DFT results

amorphous In-Ga mixed oxide with a molar In-to-Ga ratio of 1:1, In atom (neighbours O at 2.07, 2.07, 2.10 and 2.19 Å; H at 1.90 Å; nearest metal Ga at 3.29 Å; 1.9 Å from the defect) at an O vacancy holding two H (charge 0; as two H on metals; the missing O was bonded to 3 In and 1 Ga; nearest metals In at 1.9 Å, In at 2.1 Å, Ga at 2.4 Å, In at 2.5 Å and In at 3.9 Å) / r²SCAN (remark: not checked against measurements; a learned potential made the glass; with the core hole its sign may differ) / initial-state chemical shift of the In 1s binding energy from its mean in the defect-free film: 0.26 eV / initial-state contribution to the In 1s binding energy shift, referenced to the same atom with no defect present: 0.17 eV
amorphous In-Ga-Zn-O (In:Ga:Zn = 2:1:3), In atom (bonded to 6 O; to 5 O without the defect; 3.64 Å from the defect) at interstitial H (charge -1; as a hydroxyl; nearest metals Zn at 2.5 Å, Ga at 2.7 Å, Zn at 2.7 Å, In at 2.9 Å and In at 2.9 Å) / r²SCAN (remark: not checked against measurements; a learned potential made the glass; it may ionize in a larger cell; metals trap two of the electrons, and in HSE06 such forms are almost never as stable as charge +1; includes a lasting rearrangement of the glass; without the cell's charged background, about 0.2 eV higher per unit of positive charge; with the core hole its sign may differ) / initial-state chemical shift of the In 1s binding energy from its mean in the defect-free film: -0.37 eV / initial-state contribution to the In 1s binding energy shift, referenced to the same atom with no defect present: -0.34 eV
amorphous In-Ga-Zn-O (In:Ga:Zn = 1:3:6), In atom (bonded to 5 O; to 6 O without the defect; 2.62 Å from the defect) at an O vacancy with one H 2.4 Å away (charge -1; as H on metal; the missing O was bonded to 2 In, 1 Ga and 1 Zn; the metals nearest to the vacant site are In at 1.7 Å, Ga at 1.9 Å, Zn at 2.3 Å, In at 2.6 Å and Zn at 3.4 Å) / r²SCAN (remark: not checked against measurements; a learned potential made the glass; it may ionize in a larger cell; metals trap two of the electrons, and in HSE06 such forms are almost never as stable as charge +1; without the cell's charged background, about 0.2 eV higher per unit of positive charge; with the core hole its sign may differ) / initial-state chemical shift of the In 1s binding energy from its mean in the defect-free film: -0.06 eV / initial-state contribution to the In 1s binding energy shift, referenced to the same atom with no defect present: 0.26 eV
amorphous In-Ga mixed oxide with a molar In-to-Ga ratio of 1:2, In atom (bonded to 5 O; 3.57 Å from the defect) at an O vacancy holding two H (charge +2; as one H on metal and a hydroxyl; the missing O was bonded to 2 Ga; nearest metals Ga at 1.8 Å, Ga at 2.0 Å, Ga at 2.7 Å, In at 3.3 Å and In at 3.5 Å) / r²SCAN (remark: not checked against measurements; a learned potential made the glass; without the cell's charged background, about 0.2 eV higher per unit of positive charge; with the core hole its sign may differ) / initial-state chemical shift of the In 1s binding energy from its mean in the defect-free film: 0.69 eV / initial-state contribution to the In 1s binding energy shift, referenced to the same atom with no defect present: 0.06 eV
amorphous InGaZnO4 (cooled at 270 K/ps), In atom (bonded to 6 O; 3.33 Å from the defect) at an O vacancy with one H 4.6 Å away (charge +1; as H on metal; the missing O was bonded to 1 In and 3 Zn; the metals nearest to the vacant site are Zn at 1.9 Å, Zn at 2.3 Å, In at 2.6 Å, Zn at 2.9 Å and Ga at 3.2 Å) / r²SCAN (remark: not checked against measurements; a learned potential made the glass; includes a lasting rearrangement of the glass; without the cell's charged background, about 0.2 eV higher per unit of positive charge; with the core hole its sign may differ) / initial-state chemical shift of the In 1s binding energy from its mean in the defect-free film: -0.23 eV / initial-state contribution to the In 1s binding energy shift, referenced to the same atom with no defect present: -0.37 eV
amorphous In2O3, In atom (bonded to 5 O; 3.90 Å from the defect) at interstitial H (charge -1; as H on metal; nearest metals In at 1.9 Å, In at 2.0 Å, In at 2.9 Å, In at 3.3 Å and In at 3.4 Å) / r²SCAN (remark: not checked against measurements; a learned potential made the glass; the structure isn't a minimum in HSE06; usually not the lowest form at this charge; without the cell's charged background, about 0.2 eV higher per unit of positive charge; with the core hole its sign may differ) / initial-state chemical shift of the In 1s binding energy from its mean in the defect-free film: 0.09 eV / initial-state contribution to the In 1s binding energy shift, referenced to the same atom with no defect present: -0.17 eV
amorphous In-Zn mixed oxide with a molar In-to-Zn ratio of 2:1, In atom (bonded to 5 O; 3.43 Å from the defect) at an O vacancy (charge +2; the missing O was bonded to 3 In; nearest metals In at 2.4 Å, In at 2.5 Å, Zn at 2.8 Å, In at 3.2 Å and In at 3.4 Å) / r²SCAN (remark: not checked against measurements; a learned potential made the glass; without the cell's charged background, about 0.2 eV higher per unit of positive charge; with the core hole its sign may differ) / initial-state chemical shift of the In 1s binding energy from its mean in the defect-free film: -0.03 eV / initial-state contribution to the In 1s binding energy shift, referenced to the same atom with no defect present: 0.09 eV
amorphous In-Ga-Zn-O (In:Ga:Zn = 2:1:1), In atom (bonded to 5 O; 3.89 Å from the defect) at an O vacancy holding two H (charge 0; as two H on metals; the missing O was bonded to 1 In, 2 Ga and 1 Zn; nearest metals Ga at 1.7 Å, Zn at 1.8 Å, In at 2.2 Å, Ga at 3.1 Å and In at 3.7 Å) / r²SCAN (remark: not checked against measurements; a learned potential made the glass; with the core hole its sign may differ) / initial-state chemical shift of the In 1s binding energy from its mean in the defect-free film: 0.23 eV / initial-state contribution to the In 1s binding energy shift, referenced to the same atom with no defect present: -0.17 eV